Task: estimate the rev-vdW-DF2 result for AsF5 (space group I4/m) (+0.5% biaxial strain in the (001) plane).
Answer: energy relative to the unstrained cell -0.052 meV/atom and mean in-plane stress, positive in tension 0.097 GPa